Simulation summary

DFT-HSE06 predicts that In incorporated on the Hf sublattice in HfO₂ (No. 29) (lowest-energy configuration for each charge state) (remark: not checked against measurements) has a min eig(P_ij), elastic dipole tensor, q = -1, E_F − E_VBM = 0 (positive for expansion) of 3.0 eV, a P_2 (principal elastic dipole components ordered P_1 ≤ P_2 ≤ P_3, positive = expansive), q = -1, E_F = E_VBM of 6.5 eV and a largest eigenvalue of the defect force-dipole tensor at charge -1, with the Fermi level at the valence band edge (positive when the defect expands the lattice) of 6.7 eV.